Computed values

## a single Co adatom on Cu(110)
transition-state theory on PBEsol with r2SCAN+rVV10's prefactor results
remark: the same calculation in r2SCAN+rVV10 missed its lab check on barriers; the prefactor is assumed, and may be tenfold off
k$_{hop}$ per path along the easiest direction (T = 25 °C): 2.4e+06 s⁻¹
k$_{hop}$ per path along the easiest direction (T = 100 °C): 4.3e+07 s⁻¹
k$_{hop}$ per path along the easiest direction (T = 250 °C): 1.2e+09 s⁻¹
k$_{hop}$ per path along the easiest direction (T = 400 °C): 7.2e+09 s⁻¹

## Ir monomer on Mo(110)
transition-state theory on r2SCAN+rVV10 results
remark: this method missed its lab check on barriers
k$_{hop}$ per path along the easiest direction (T = 25 °C): 0.046 s⁻¹
k$_{hop}$ per path along the easiest direction (T = 100 °C): 23 s⁻¹
k$_{hop}$ per path along the easiest direction (T = 250 °C): 27000 s⁻¹
k$_{hop}$ per path along the easiest direction (T = 400 °C): 1.4e+06 s⁻¹

## single Co adatom on the Co_0.75Ag_0.25 surface alloy on Co(0001) (alloyed in the top layer only)
transition-state theory on r2SCAN+rVV10 with RPBE's prefactor results
remark: not checked against measurements; the added element's arrangement is assumed
k$_{hop}$ per path along the easiest direction (T = 25 °C): 3.7 s⁻¹
k$_{hop}$ per path along the easiest direction (T = 100 °C): 1000 s⁻¹
k$_{hop}$ per path along the easiest direction (T = 250 °C): 630000 s⁻¹
k$_{hop}$ per path along the easiest direction (T = 400 °C): 2.2e+07 s⁻¹

## a single In adatom on Ru(0001)
transition-state theory on r2SCAN+rVV10 results
remark: this method missed its lab check on barriers; the program warned about an electronic state
k$_{hop}$ per path along the easiest direction (T = 25 °C): 5e+10 s⁻¹

## single Cu atom adsorbed on the Rh(111) surface at 1/4 ML N coverage
transition-state theory on RPBE with PBEsol's prefactor results
remark: not checked against measurements; the added element's arrangement is assumed; only a scale, as the barrier is under 3 kT
k$_{hop}$ per path along the easiest direction (T = 400 °C): 2.4e+11 s⁻¹

## a single Mo adatom on Ta(110) with Au in a quarter of its top layer
transition-state theory on PBEsol with r2SCAN+rVV10's prefactor results
remark: not checked against measurements; the added element's arrangement is assumed
k$_{hop}$ per path along the easiest direction (T = 25 °C): 1.2e-09 s⁻¹
k$_{hop}$ per path along the easiest direction (T = 100 °C): 2.9e-05 s⁻¹
k$_{hop}$ per path along the easiest direction (T = 250 °C): 2.7 s⁻¹
k$_{hop}$ per path along the easiest direction (T = 400 °C): 1500 s⁻¹

## lone Cu adatom on the Ru-alloyed W(110) surface, with Ru in 25% of top-layer sites
transition-state theory on PBEsol with r2SCAN+rVV10's prefactor results
remark: not checked against measurements; the added element's arrangement is assumed
k$_{hop}$ per path along the easiest direction (T = 25 °C): 720000 s⁻¹
k$_{hop}$ per path along the easiest direction (T = 100 °C): 1.3e+07 s⁻¹
k$_{hop}$ per path along the easiest direction (T = 250 °C): 3.7e+08 s⁻¹
k$_{hop}$ per path along the easiest direction (T = 400 °C): 2.3e+09 s⁻¹